Within vdW-DF-cx, Nb5Ag2 (I4/mmm) is found to have a density of states within about 0.2 eV of the Fermi level of 0.874 states/eV per atom.

W2GePt3 (Cm) was studied in PET-OMAD-S (machine-learned potential) (remark: without LO-TO splitting), where its top optical phonon equals 247 cm⁻¹.

Within r2SCAN meta-GGA, HfRuGe (P-6m2) is found to have a density of 11.80 g/cm³, a mean distance to the nearest neighbour of 2.626 Å, a lattice constant a of 4.290 Å, a lattice constant c of 3.108 Å and a mean distance from the Hf site to its 14 nearest neighbours of 2.950 Å.

Within HSE06 hybrid DFT, Sc5MnPd4 (P4/mmm) (magnetic moments reversed on every other (001) plane) (remark: doubtful: it includes the strain energy of another functional's geometry) is found to have an energy relative to the ferromagnetic start of -5.74 meV per Mn atom.

BaAl2TiO6 (R-3) was studied in MACE-MPA-0+D3(BJ) (machine-learned potential), where its bulk modulus equals 111 GPa.

Ca2Ni4AgAs3 (P-4m2) was studied in DFT (PBEsol), where its bulk modulus equals 114 GPa.

Within AM05, Sc4BiSe3 (I4/mmm) is found to have an energy of formation of -1.39 eV per atom.

Co3CuAl2 (P3m1) was studied in DFT (PBEsol), where its lattice constant a equals 2.604 Å, its lattice constant c equals 11.92 Å, its density equals 6.985 g/cm³, its mean distance to the nearest neighbour equals 2.456 Å, its shortest distance from Cu to its first shell of neighbours equals 2.520 Å and its longest distance from Cu to its first shell of neighbours equals 2.604 Å.

Within DFT (PBEsol), SrVCoP2 (I-4m2) is found to have an energy of formation of -0.88 eV per atom.

Ti3Sn2N5 (C2/m) (-2% (010) biaxial strain) was studied in DFT (PBEsol), where its volume equals 11.5 Å³ per atom.

Within BEEF-vdW, Bi2SbS4 (Imma) is found to have a density of states within about 0.4 eV of the Fermi level of 0.340 states/eV per atom.

CdHg2S2Se (R3m) (-2.25% biaxial strain in the (0001) plane, other dimensions held) was studied in DFT (PBEsol), where its energy relative to the unstrained cell equals 11.80 meV/atom and its mean in-plane stress, positive in tension equals -3.191 GPa.